Relaxed structures from a DFT study of interstitial H near the interface of amorphous SiO2 on monolayer MoS2

They can include metastable forms and reference structures, such as a clean host or a free molecule. Learned potentials proposed many of the starting structures, and made any amorphous part.

A periodic cell (H9Mo16O86S32Si41, charge -1), relaxed in r2SCAN+rVV10:
184
Lattice="12.6898 0 0 0 10.9897 0 0 0 22.2049" pbc="T T T"
H 12.449 0.664 0.337
S 0.721 0.125 1.216
S 4.01 0.005 1.544
S 7.202 0.039 1.503
S 10.36 0.038 1.464
S 2.494 2.782 1.476
S 5.637 2.775 1.506
S 8.798 2.791 1.486
S 11.964 2.808 1.459
S 0.894 5.541 1.493
S 4.054 5.532 1.51
S 7.224 5.529 1.509
S 10.403 5.534 1.498
S 11.988 8.248 1.488
S 5.633 8.28 1.534
S 8.804 8.288 1.499
S 2.479 8.325 1.571
Mo 0.863 1.837 2.968
Mo 10.391 1.872 3.025
Mo 2.464 4.604 3.049
Mo 11.994 4.62 3.042
Mo 10.396 7.373 3.045
Mo 11.999 10.133 2.97
Mo 4.062 1.85 3.062
Mo 7.23 1.87 3.059
Mo 5.641 4.607 3.062
Mo 8.819 4.611 3.054
Mo 4.056 7.342 3.09
Mo 0.893 7.354 3.071
Mo 7.239 7.36 3.065
Mo 5.643 10.119 3.087
Mo 8.8 10.11 3.051
Mo 2.504 10.094 3.202
S 7.242 0.045 4.627
S 10.421 0.024 4.555
S 0.849 0.052 4.583
S 2.444 2.756 4.581
S 5.641 2.78 4.618
S 8.829 2.778 4.608
S 12.005 2.767 4.556
S 0.882 5.514 4.614
S 4.05 5.497 4.625
S 7.236 5.522 4.615
S 10.415 5.537 4.596
S 5.656 8.266 4.62
S 8.822 8.282 4.613
S 11.987 8.303 4.588
S 4.09 0.065 4.671
S 2.47 8.232 4.674
H 4.975 8.884 6.688
H 11.049 6.437 6.751
O 10.926 1.414 7.182
H 11.03 0.466 7.304
O 4.642 9.405 7.431
O 10.938 3.955 7.693
O 10.97 6.608 7.703
H 10.261 8.313 7.732
O 9.736 9.131 7.803
O 0.586 2.664 7.898
O 7.223 9.869 8.039
Si 11.64 2.549 8.057
Si 5.671 10.073 8.466
Si 10.796 5.273 8.622
O 5.26 0.638 8.667
Si 8.44 9.073 8.758
O 3.083 2.15 8.854
O 8.009 7.554 9.128
Si 1.525 2.338 9.189
O 9.321 5.283 9.295
O 5.501 3.109 9.447
Si 4.545 1.814 9.487
O 6.596 5.403 9.501
O 11.4 2.273 9.665
O 11.974 5.226 9.733
O 0.927 0.932 9.809
Si 8.018 6.107 9.811
O 5.559 9.361 9.917
O 8.752 9.793 10.176
O 1.284 3.512 10.306
Si 5.521 4.486 10.281
O 4.026 5.085 10.275
O 1.649 6.1 10.445
O 11.207 10.762 10.449
Si 12.141 1.093 10.49
Si 0.562 4.919 10.662
O 3.761 7.613 10.691
Si 3.141 6.186 11.045
O 4.389 1.506 11.075
Si 4.552 8.935 11.079
Si 9.707 10.694 11.072
O 9.111 1.224 11.154
O 3.447 10.092 11.338
O 8.082 6.077 11.436
O 5.86 4.343 11.871
O 12.437 1.491 12.038
O 10.536 5.988 12.001
Si 3.742 0.482 12.135
O 9.126 3.662 12.199
O 0.166 5.005 12.255
O 6.972 2.118 12.417
Si 8.596 2.14 12.386
Si 9.125 5.288 12.374
O 5.456 8.727 12.417
O 0.727 10.081 12.528
O 9.752 10.101 12.591
O 2.37 1.133 12.682
O 3.117 5.967 12.665
O 12.514 7.615 12.759
Si 0.839 0.672 12.906
Si 11.873 6.135 12.894
Si 6.052 3.281 13.063
O 4.783 0.089 13.323
Si 0.68 8.774 13.474
O 7.312 10.33 13.537
Si 5.788 9.824 13.567
O 9.058 1.346 13.745
O 4.648 2.774 13.705
O 2.199 8.227 13.706
Si 8.86 10.711 13.813
O 8.861 5.595 13.93
Si 2.776 6.744 14.042
O 6.875 3.886 14.334
O 11.41 5.982 14.445
O 0.459 0.878 14.455
O 1.606 6.013 14.924
O 4.143 6.851 14.922
O 0.046 9.279 14.896
O 5.542 9.126 14.994
Si 9.908 6.042 15.072
Si 4.056 2.838 15.219
O 2.815 3.839 15.23
O 9.351 10.102 15.21
O 9.345 7.485 15.533
Si 0.271 10.732 15.594
O 3.553 1.39 15.725
Si 6.767 3.662 15.937
Si 4.82 7.975 15.867
Si 1.811 4.821 16.011
O 5.193 3.406 16.235
O 9.924 4.998 16.304
Si 9.256 8.906 16.29
O 7.607 2.349 16.415
O 11.751 0.232 16.5
O 0.509 3.949 16.483
O 1.626 10.696 16.469
O 3.663 8.691 16.743
O 7.364 4.913 16.785
O 5.93 7.398 16.919
Si 2.671 0.835 16.962
O 7.871 9.125 17.127
O 10.54 8.931 17.25
O 2.458 5.429 17.372
Si 8.84 4.923 17.508
O 9.602 1.12 17.613
O 1.884 2.045 17.685
Si 8.36 2.111 17.846
Si 11.16 0.835 17.871
Si 0.611 3.048 17.858
O 3.65 0.092 18.006
Si 6.676 8.403 17.98
O 11.972 2.204 18.206
Si 3.86 9.479 18.151
O 8.952 3.545 18.342
O 9.146 6.186 18.436
O 5.452 9.34 18.546
O 12.679 8.517 18.72
Si 11.161 9.087 18.736
H 6.804 0.798 18.833
O 7.341 1.581 18.977
Si 2.116 5.244 18.969
O 11.267 10.694 19.036
O 0.98 4.069 19.059
O 2.727 8.901 19.137
O 7.4 7.817 19.299
O 1.55 6.613 19.569
Si 1.323 8.209 19.616
Si 8.882 7.222 19.658
O 10.104 8.306 19.696
H 3.78 3.98 19.806
O 3.445 4.878 19.807
O 8.879 6.496 21.081
O 0.938 8.77 21.067
H 8.079 6.154 21.496
H 1.57 8.697 21.799

A periodic cell (H9Mo16O86S32Si41, charge +1), relaxed in r2SCAN+rVV10:
184
Lattice="12.6898 0 0 0 10.9897 0 0 0 22.2049" pbc="T T T"
S 0.646 0.168 1.397
S 3.828 0.168 1.381
S 7.006 0.166 1.394
S 10.175 0.163 1.404
S 2.239 2.919 1.39
S 5.423 2.912 1.39
S 8.597 2.91 1.405
S 11.759 2.917 1.405
S 7.01 5.649 1.407
S 10.194 5.65 1.429
S 0.654 5.659 1.406
S 3.829 5.652 1.391
S 2.237 8.404 1.402
S 5.423 8.404 1.388
S 8.599 8.411 1.406
S 11.75 8.4 1.413
Mo 3.83 2 2.937
Mo 3.833 7.483 2.94
Mo 7.012 7.489 2.948
Mo 2.244 10.246 2.944
Mo 5.413 10.243 2.941
Mo 0.66 1.998 2.953
Mo 7.005 1.995 2.954
Mo 10.178 1.993 2.965
Mo 2.247 4.744 2.955
Mo 5.415 4.74 2.95
Mo 8.598 4.736 2.968
Mo 11.768 4.743 2.973
Mo 0.654 7.489 2.962
Mo 10.173 7.486 2.972
Mo 8.584 10.236 2.957
Mo 11.759 10.236 2.964
S 0.663 0.166 4.512
S 3.825 0.178 4.491
S 6.992 0.163 4.511
S 10.164 0.155 4.51
S 2.251 2.909 4.507
S 5.412 2.909 4.505
S 8.589 2.903 4.523
S 11.771 2.911 4.51
S 0.666 5.66 4.526
S 3.834 5.66 4.507
S 7.001 5.657 4.51
S 10.176 5.653 4.533
S 2.252 8.412 4.503
S 5.418 8.4 4.482
S 8.58 8.405 4.52
S 11.761 8.406 4.526
H 4.803 9.117 6.604
O 11.309 1.332 7.076
O 4.657 9.882 7.173
H 11.923 6.669 7.345
H 10.814 0.573 7.4
O 11.05 3.92 7.699
H 10.269 8.334 7.711
O 9.713 9.131 7.734
O 11.11 6.599 7.856
O 0.732 2.706 7.964
O 7.202 9.805 8.01
Si 11.788 2.523 8.051
Si 5.658 10.091 8.416
Si 10.892 5.205 8.684
Si 8.443 9.054 8.732
O 5.418 0.612 8.937
O 3.186 2.071 8.945
O 8.086 7.53 9.131
Si 1.624 2.263 9.257
O 9.391 5.261 9.277
O 5.561 3.137 9.534
Si 4.641 1.825 9.636
O 11.452 2.166 9.619
O 6.682 5.39 9.559
O 5.338 9.052 9.616
O 0.984 0.839 9.785
O 12.031 5.036 9.821
Si 8.106 6.092 9.83
O 8.739 9.822 10.125
O 1.366 3.371 10.436
Si 5.605 4.51 10.375
O 4.139 5.171 10.35
O 11.229 10.68 10.407
Si 12.193 0.988 10.456
O 1.678 5.968 10.49
Si 0.622 4.774 10.758
O 3.58 7.657 10.937
Si 4.53 8.927 10.989
Si 9.729 10.669 11.038
Si 3.139 6.143 11.144
O 9.172 1.213 11.15
O 4.46 1.625 11.239
O 3.562 10.2 11.236
O 8.189 6.081 11.453
O 12.471 1.366 12.016
O 5.936 4.347 11.972
O 10.625 5.947 12.049
Si 3.802 0.5 12.185
O 9.187 3.647 12.224
O 5.608 8.824 12.207
O 0.225 4.894 12.348
Si 8.664 2.122 12.391
Si 9.2 5.271 12.402
O 7.037 2.097 12.451
O 9.771 10.054 12.547
O 0.829 9.991 12.578
O 2.403 1.093 12.727
O 3.087 5.822 12.747
O 12.62 7.526 12.819
Si 0.883 0.595 12.912
Si 11.954 6.059 12.952
Si 6.125 3.247 13.135
O 4.793 0.019 13.384
Si 0.774 8.692 13.531
Si 5.858 9.783 13.487
O 7.357 10.351 13.547
O 9.149 1.315 13.739
O 4.72 2.763 13.811
O 2.279 8.134 13.806
Si 8.916 10.687 13.778
O 8.917 5.587 13.96
Si 2.807 6.627 14.116
O 6.985 3.781 14.426
O 0.483 0.816 14.465
O 11.476 5.928 14.502
O 5.652 8.925 14.833
O 1.644 5.933 15.043
O 4.198 6.696 14.96
O 0.123 9.216 14.951
Si 9.973 5.976 15.11
O 9.425 10.045 15.163
Si 4.162 2.784 15.335
O 2.991 3.857 15.482
Si 0.344 10.68 15.605
O 9.441 7.411 15.65
O 3.574 1.347 15.786
Si 4.917 7.872 15.795
Si 6.904 3.506 16.017
Si 1.89 4.798 16.17
O 10 4.9 16.319
Si 9.264 8.886 16.257
O 5.352 3.203 16.361
O 11.815 0.18 16.539
O 7.789 2.203 16.482
O 1.652 10.677 16.549
O 0.622 3.857 16.63
O 3.792 8.679 16.645
O 7.468 4.75 16.905
O 6.014 7.314 16.874
Si 2.741 0.777 17.039
O 7.876 9.123 17.07
O 10.509 9.036 17.288
Si 8.968 4.781 17.555
O 2.423 5.487 17.551
Si 11.277 0.8 17.887
O 9.7 0.93 17.861
O 2.003 1.966 17.857
Si 8.47 1.994 17.946
Si 6.737 8.327 17.932
Si 0.746 2.98 18.005
Si 3.944 9.372 18.098
O 3.716 10.975 18.052
O 12.109 2.086 18.356
O 9.152 3.403 18.386
O 9.292 6.022 18.511
O 0.06 8.297 18.509
O 5.509 9.21 18.557
Si 11.242 8.822 18.667
H 6.743 0.87 18.874
O 2.788 8.713 19.026
O 7.415 1.528 19.068
Si 2.136 5.234 19.145
O 11.515 10.524 19.107
O 1.054 4.002 19.219
O 7.523 7.736 19.213
Si 1.359 8.141 19.524
Si 8.946 7.096 19.659
O 10.237 8.134 19.706
H 3.969 4.105 19.797
O 1.518 6.569 19.821
H 12.15 10.638 19.842
O 3.487 4.918 19.963
O 0.803 9.063 20.745
O 8.847 6.468 21.12
H 8.004 6.174 21.486
H 1.28 9.087 21.589

A periodic cell (H9Mo16O86S32Si41, charge +1), relaxed in r2SCAN+rVV10:
184
Lattice="12.6898 0 0 0 10.9897 0 0 0 22.2049" pbc="T T T"
S 0.616 0.094 1.484
S 3.794 0.096 1.472
S 6.972 0.094 1.479
S 10.142 0.091 1.487
S 2.209 2.846 1.475
S 5.389 2.838 1.474
S 8.563 2.837 1.484
S 11.728 2.844 1.484
S 0.624 5.591 1.486
S 3.796 5.581 1.472
S 6.981 5.58 1.478
S 10.156 5.581 1.503
S 2.202 8.339 1.489
S 5.388 8.336 1.472
S 8.565 8.343 1.488
S 11.716 8.333 1.498
Mo 0.629 1.927 3.035
Mo 3.799 1.928 3.026
Mo 6.972 1.924 3.037
Mo 10.145 1.922 3.044
Mo 2.215 4.673 3.038
Mo 5.384 4.67 3.028
Mo 8.564 4.665 3.044
Mo 11.734 4.673 3.047
Mo 0.621 7.418 3.047
Mo 3.8 7.412 3.024
Mo 6.979 7.417 3.027
Mo 2.211 10.176 3.036
Mo 5.381 10.172 3.03
Mo 8.552 10.165 3.042
Mo 11.726 10.168 3.049
Mo 10.138 7.415 3.052
S 0.628 0.099 4.6
S 3.796 0.104 4.585
S 6.961 0.093 4.596
S 10.13 0.087 4.593
S 2.217 2.84 4.591
S 5.382 2.842 4.589
S 8.558 2.834 4.603
S 11.738 2.846 4.584
S 0.63 5.588 4.606
S 3.803 5.588 4.588
S 6.97 5.586 4.588
S 10.141 5.581 4.607
S 2.219 8.339 4.589
S 5.387 8.326 4.566
S 8.546 8.332 4.601
S 11.726 8.334 4.609
H 4.844 8.88 6.799
O 11.255 1.334 7.115
H 11.903 6.672 7.263
O 4.645 9.649 7.344
H 10.85 0.536 7.47
O 11.054 3.935 7.689
H 10.302 8.354 7.688
O 9.757 9.158 7.729
O 11.111 6.617 7.809
O 0.718 2.713 7.947
O 7.244 9.838 8.003
Si 11.776 2.535 8.055
Si 5.71 10.093 8.469
Si 10.905 5.233 8.656
Si 8.483 9.075 8.721
O 5.394 0.652 8.796
O 3.183 2.123 8.902
O 8.11 7.549 9.099
Si 1.627 2.308 9.239
O 9.406 5.28 9.254
O 5.581 3.146 9.48
O 6.686 5.421 9.513
Si 4.645 1.843 9.562
O 11.459 2.204 9.633
O 1 0.89 9.8
O 12.053 5.097 9.791
Si 8.117 6.11 9.797
O 5.559 9.23 9.831
O 8.791 9.819 10.124
Si 5.615 4.521 10.317
O 4.131 5.145 10.31
O 1.382 3.435 10.402
O 11.265 10.713 10.441
Si 12.21 1.037 10.473
O 1.705 6.035 10.476
Si 0.644 4.84 10.731
O 3.705 7.658 10.79
Si 9.756 10.68 11.05
O 9.188 1.219 11.143
Si 3.187 6.183 11.09
Si 4.59 8.948 11.07
O 4.479 1.591 11.158
O 3.553 10.169 11.303
O 8.201 6.084 11.42
O 5.959 4.369 11.908
O 12.49 1.443 12.024
O 10.641 5.983 12.025
Si 3.819 0.524 12.165
O 9.222 3.658 12.189
O 0.251 4.961 12.323
O 7.058 2.125 12.427
Si 8.683 2.138 12.377
Si 9.222 5.282 12.366
O 5.529 8.768 12.391
O 0.816 10.061 12.576
O 9.771 10.069 12.562
O 2.428 1.143 12.705
O 3.162 5.931 12.708
O 12.625 7.587 12.812
Si 0.904 0.664 12.909
Si 11.967 6.113 12.932
Si 6.144 3.286 13.084
O 4.83 0.097 13.367
Si 0.778 8.756 13.517
Si 5.837 9.831 13.577
O 7.362 10.335 13.594
O 9.146 1.334 13.734
O 4.736 2.786 13.733
O 2.296 8.218 13.772
Si 8.921 10.705 13.796
O 8.937 5.578 13.925
Si 2.847 6.719 14.078
O 6.97 3.861 14.372
O 0.513 0.883 14.462
O 11.486 5.979 14.484
O 1.671 6.011 14.983
O 4.212 6.802 14.966
O 5.571 9.104 14.993
O 0.144 9.264 14.956
Si 9.972 6.013 15.074
Si 4.151 2.831 15.244
O 9.451 10.088 15.186
O 2.911 3.837 15.285
O 9.403 7.455 15.553
Si 0.35 10.748 15.6
O 3.627 1.384 15.743
Si 4.888 7.947 15.877
Si 6.859 3.63 15.969
Si 1.895 4.809 16.048
Si 9.301 8.896 16.248
O 5.287 3.37 16.277
O 9.998 4.98 16.317
O 11.834 0.215 16.539
O 7.707 2.319 16.455
O 0.598 3.943 16.544
O 1.693 10.701 16.503
O 7.446 4.88 16.834
O 3.732 8.646 16.791
O 6.015 7.393 16.927
Si 2.756 0.835 16.981
O 7.944 9.142 17.115
O 10.59 8.913 17.245
O 2.53 5.441 17.417
Si 8.93 4.888 17.528
H 0.194 8.161 17.585
O 9.69 1.08 17.696
O 1.982 2.036 17.732
Si 11.257 0.842 17.899
Si 8.446 2.09 17.89
Si 0.713 3.035 17.908
O 3.729 0.076 18.025
Si 6.764 8.403 17.971
Si 3.969 9.476 18.16
O 12.074 2.189 18.262
O 9.065 3.518 18.372
O 9.255 6.147 18.47
O 0.086 8.47 18.502
O 5.546 9.332 18.567
Si 11.121 9.116 18.732
H 6.808 0.859 18.84
O 7.426 1.569 19.025
Si 2.208 5.229 19.004
O 1.088 4.052 19.117
O 11.396 10.662 19.063
O 2.823 8.904 19.183
O 7.507 7.822 19.284
O 1.574 6.608 19.584
Si 1.456 8.19 19.612
Si 8.951 7.182 19.669
O 10.217 8.255 19.73
H 4.016 4.145 19.8
O 3.531 4.97 19.879
O 0.702 8.849 20.847
O 8.914 6.508 21.115
H 8.099 6.149 21.484
H 1.084 8.848 21.739

A periodic cell (H9Mo16O86S32Si41, net moment 1 μB), relaxed in r2SCAN+rVV10:
184
Lattice="12.6898 0 0 0 10.9897 0 0 0 22.2049" pbc="T T T"
H 12.553 0.488 0.35
S 0.718 0.025 1.34
S 2.425 2.732 1.488
S 5.585 2.716 1.515
S 8.743 2.717 1.506
S 11.904 2.744 1.483
S 0.828 5.478 1.502
S 4.001 5.467 1.52
S 7.163 5.462 1.521
S 10.333 5.469 1.507
S 5.58 8.212 1.539
S 8.744 8.221 1.518
S 11.914 8.19 1.503
S 3.989 10.946 1.535
S 7.153 10.958 1.521
S 10.302 10.958 1.495
S 2.43 8.22 1.567
Mo 0.811 1.811 3.009
Mo 11.911 10.047 3.021
Mo 3.992 1.802 3.06
Mo 7.169 1.8 3.075
Mo 10.335 1.803 3.053
Mo 2.408 4.549 3.063
Mo 5.58 4.543 3.076
Mo 8.757 4.543 3.068
Mo 11.924 4.559 3.051
Mo 0.817 7.298 3.071
Mo 4.003 7.277 3.097
Mo 7.176 7.292 3.077
Mo 10.332 7.298 3.065
Mo 8.743 10.042 3.072
Mo 5.585 10.051 3.094
Mo 2.456 10.027 3.151
S 2.39 2.707 4.6
S 5.576 2.712 4.629
S 8.764 2.713 4.627
S 11.939 2.723 4.581
S 3.992 5.44 4.64
S 0.814 5.461 4.622
S 7.174 5.455 4.63
S 10.342 5.463 4.616
S 5.596 8.201 4.633
S 8.756 8.211 4.634
S 11.92 8.227 4.611
S 0.808 10.973 4.576
S 7.176 10.966 4.643
S 10.345 10.953 4.597
S 2.41 8.185 4.668
S 4.016 10.988 4.66
H 4.894 8.765 6.855
O 11.115 1.383 7.129
H 11.808 6.71 7.202
O 4.629 9.53 7.378
H 10.818 0.543 7.495
O 10.99 3.975 7.668
H 10.251 8.366 7.703
O 11.032 6.656 7.77
O 9.722 9.18 7.761
O 0.64 2.733 7.915
Si 11.697 2.571 8.047
O 7.215 9.881 8.013
Si 5.672 10.105 8.465
Si 10.844 5.276 8.631
O 5.29 0.668 8.691
Si 8.438 9.101 8.742
O 3.112 2.161 8.861
O 8.036 7.575 9.1
Si 1.558 2.348 9.208
O 9.348 5.317 9.234
O 5.524 3.145 9.439
Si 4.574 1.85 9.508
O 6.629 5.428 9.482
O 11.403 2.261 9.632
O 12.007 5.16 9.748
O 0.936 0.933 9.777
Si 8.051 6.129 9.788
O 5.558 9.331 9.879
O 8.748 9.829 10.15
Si 5.551 4.523 10.276
O 4.063 5.139 10.255
O 1.322 3.487 10.357
O 1.662 6.084 10.436
O 11.207 10.763 10.425
Si 12.152 1.086 10.467
Si 0.593 4.896 10.697
O 3.72 7.659 10.691
Si 3.152 6.21 11.039
O 9.126 1.245 11.143
O 4.421 1.561 11.095
Si 4.549 8.963 11.066
Si 9.71 10.712 11.063
O 3.476 10.152 11.301
O 8.131 6.093 11.408
O 5.884 4.379 11.865
O 12.444 1.494 12.011
O 10.576 5.998 11.993
Si 3.759 0.523 12.136
O 9.156 3.681 12.187
O 0.196 5.01 12.283
O 6.991 2.152 12.412
Si 8.616 2.162 12.379
Si 9.16 5.306 12.364
O 5.458 8.758 12.398
O 0.751 10.098 12.514
O 9.751 10.112 12.575
O 2.377 1.164 12.667
O 3.137 5.981 12.655
O 12.547 7.629 12.75
Si 0.85 0.69 12.891
Si 11.902 6.153 12.902
Si 6.072 3.315 13.06
O 4.785 0.111 13.328
Si 0.708 8.793 13.464
O 7.316 10.354 13.527
Si 5.793 9.845 13.559
O 9.075 1.361 13.734
O 4.668 2.807 13.703
O 2.229 8.25 13.692
Si 8.866 10.728 13.802
O 8.884 5.621 13.915
Si 2.792 6.762 14.03
O 6.892 3.923 14.331
O 0.463 0.899 14.437
O 11.425 6.018 14.45
O 1.61 6.037 14.901
O 4.154 6.86 14.918
O 0.072 9.299 14.885
O 5.551 9.135 14.98
Si 9.92 6.066 15.068
Si 4.074 2.871 15.217
O 2.834 3.873 15.23
O 9.359 10.118 15.197
O 9.344 7.502 15.537
Si 0.286 10.754 15.579
O 3.573 1.423 15.724
Si 6.783 3.694 15.933
Si 4.828 7.99 15.857
Si 1.814 4.851 15.993
O 5.21 3.441 16.235
O 9.937 5.02 16.3
Si 9.257 8.928 16.281
O 7.622 2.378 16.403
O 11.765 0.244 16.492
O 0.52 3.97 16.468
O 1.641 10.73 16.455
O 3.671 8.711 16.732
O 7.38 4.94 16.791
O 5.936 7.416 16.913
Si 2.686 0.865 16.955
O 7.872 9.154 17.119
O 10.537 8.953 17.25
O 2.446 5.479 17.355
Si 8.858 4.942 17.505
O 9.616 1.141 17.601
O 1.902 2.076 17.682
Si 8.375 2.132 17.832
Si 0.625 3.075 17.844
Si 11.175 0.858 17.856
O 3.656 0.112 18.002
Si 6.68 8.426 17.968
Si 3.865 9.499 18.138
O 11.989 2.224 18.196
O 8.967 3.563 18.341
O 9.169 6.194 18.45
O 5.455 9.355 18.545
O 12.68 8.538 18.724
Si 11.163 9.115 18.729
H 6.787 0.838 18.781
Si 2.118 5.282 18.949
O 7.353 1.594 18.961
O 0.985 4.104 19.043
O 11.278 10.72 19.031
O 2.731 8.918 19.129
O 7.411 7.834 19.285
H 3.963 4.142 19.508
O 1.548 6.632 19.596
Si 8.895 7.25 19.646
Si 1.327 8.231 19.605
O 10.112 8.337 19.704
O 3.46 4.915 19.772
O 8.87 6.554 21.095
O 0.956 8.803 21.068
H 8.086 6.075 21.379
H 1.613 8.695 21.77

A periodic cell (H9Mo16O86S32Si41, net moment 1 μB), relaxed in r2SCAN+rVV10:
184
Lattice="12.6898 0 0 0 10.9897 0 0 0 22.2049" pbc="T T T"
S 3.804 0.261 1.248
S 0.618 0.261 1.268
S 6.986 0.26 1.264
S 10.153 0.256 1.284
S 2.211 3.009 1.262
S 5.403 3.001 1.26
S 8.577 3.008 1.282
S 11.735 3.012 1.284
S 0.625 5.749 1.286
S 3.804 5.736 1.26
S 6.99 5.743 1.295
S 10.181 5.742 1.321
S 2.209 8.498 1.276
S 5.403 8.497 1.262
S 8.579 8.497 1.282
S 11.724 8.494 1.293
Mo 0.634 2.087 2.825
Mo 3.805 2.091 2.803
Mo 6.981 2.086 2.823
Mo 10.154 2.089 2.837
Mo 2.22 4.833 2.825
Mo 5.389 4.826 2.819
Mo 8.58 4.829 2.848
Mo 0.628 7.581 2.836
Mo 3.807 7.574 2.804
Mo 6.989 7.584 2.825
Mo 2.217 10.342 2.809
Mo 5.389 10.34 2.806
Mo 8.556 10.328 2.829
Mo 11.739 10.33 2.84
Mo 11.746 4.832 2.857
Mo 10.15 7.578 2.853
S 5.387 8.498 4.348
S 0.645 0.258 4.379
S 3.8 0.271 4.351
S 6.967 0.256 4.376
S 10.14 0.25 4.38
S 2.228 2.999 4.372
S 5.388 2.998 4.37
S 8.563 2.994 4.393
S 11.749 2.998 4.388
S 6.974 5.749 4.38
S 10.157 5.747 4.414
S 0.648 5.753 4.399
S 3.81 5.752 4.367
S 2.232 8.507 4.365
S 8.556 8.501 4.391
S 11.742 8.5 4.4
H 4.886 9.369 6.375
H 10.581 1.052 6.845
O 11.472 1.299 7.105
H 11.72 6.531 7.113
O 4.683 10.012 7.069
H 10.2 8.218 7.694
O 9.619 8.996 7.7
O 11.038 3.896 7.757
O 11.083 6.561 7.836
O 0.77 2.711 8.014
Si 11.831 2.521 8.078
O 7.148 9.747 8.072
Si 5.593 10.058 8.386
Si 10.893 5.199 8.714
Si 8.407 8.997 8.752
O 5.401 0.534 9.046
O 3.215 2.067 9.015
O 8.013 7.502 9.232
Si 1.651 2.263 9.307
O 9.409 5.268 9.357
O 5.106 8.951 9.473
O 6.689 5.313 9.642
Si 4.647 1.768 9.725
O 11.491 2.162 9.653
O 5.602 3.056 9.655
O 1.018 0.837 9.835
O 12.063 5.072 9.833
Si 8.094 6.058 9.901
O 8.771 9.802 10.111
O 11.252 10.665 10.443
Si 12.216 0.973 10.485
O 1.385 3.381 10.475
Si 5.627 4.438 10.48
O 4.152 5.082 10.466
O 1.723 5.975 10.557
Si 0.643 4.788 10.78
Si 4.546 8.897 10.966
Si 9.744 10.642 11.043
O 9.176 1.182 11.178
O 3.711 7.562 11.174
O 4.438 1.56 11.324
Si 3.17 6.071 11.263
O 3.538 10.127 11.289
O 8.168 6.048 11.525
O 5.79 8.962 12.021
O 12.49 1.327 12.056
O 5.966 4.29 12.08
O 10.609 5.903 12.084
Si 3.789 0.416 12.252
O 9.18 3.609 12.27
Si 8.681 2.075 12.435
O 0.224 4.882 12.365
O 7.055 2.032 12.528
Si 9.188 5.231 12.454
O 9.767 10.009 12.549
O 0.825 9.936 12.651
O 2.404 1.014 12.822
O 3.03 5.7 12.851
O 12.575 7.503 12.872
Si 0.871 0.542 12.975
Si 11.939 6.022 12.981
Si 6.154 3.178 13.235
Si 5.921 9.737 13.437
O 4.795 10.915 13.438
Si 0.753 8.638 13.604
O 7.388 10.347 13.644
O 9.206 1.272 13.771
Si 8.961 10.645 13.809
O 4.749 2.702 13.913
O 2.237 8.033 13.884
O 8.911 5.551 14.011
Si 2.767 6.529 14.211
O 0.442 0.77 14.519
O 7.031 3.688 14.525
O 11.482 5.859 14.531
O 5.694 8.705 14.649
O 4.167 6.594 15.033
O 0.111 9.174 15.024
O 1.625 5.853 15.173
Si 9.987 5.916 15.152
O 9.501 9.981 15.172
Si 4.186 2.733 15.437
O 2.997 3.788 15.574
O 9.49 7.357 15.705
Si 4.958 7.803 15.75
Si 0.341 10.642 15.674
O 3.617 1.292 15.891
Si 6.931 3.447 16.122
Si 1.909 4.721 16.297
O 10.015 4.806 16.326
Si 9.282 8.843 16.283
O 5.374 3.175 16.454
O 11.843 0.144 16.643
O 7.792 2.146 16.629
O 3.893 8.727 16.556
O 1.673 10.635 16.58
O 0.642 3.788 16.766
O 6.048 7.262 16.839
O 7.504 4.703 16.986
O 7.86 9.091 17.025
Si 2.76 0.714 17.125
O 10.477 9.016 17.364
Si 9.022 4.726 17.597
O 2.471 5.4 17.671
Si 6.756 8.273 17.915
Si 11.318 0.733 18.014
O 9.743 0.876 17.981
O 2.022 1.889 17.954
Si 8.519 1.939 18.074
Si 0.78 2.911 18.142
Si 3.969 9.286 18.076
O 3.705 10.881 18.135
O 12.147 2.015 18.496
O 9.207 3.367 18.453
O 9.397 5.999 18.486
O 0.04 8.202 18.498
O 5.507 9.088 18.576
Si 11.238 8.756 18.721
O 2.792 8.534 18.903
O 7.556 1.326 19.202
O 7.572 7.679 19.17
O 11.561 10.435 19.197
O 1.093 3.938 19.348
Si 2.159 5.184 19.266
H 6.684 1.679 19.385
Si 1.358 8.075 19.491
Si 8.967 7.018 19.659
O 10.249 8.064 19.772
O 1.469 6.52 19.89
H 12.255 10.481 19.897
O 3.547 4.857 20.007
O 0.866 9.113 20.648
H 3.628 5.016 20.956
O 8.785 6.244 21.03
H 1.311 9.123 21.516
H 7.973 6.238 21.556
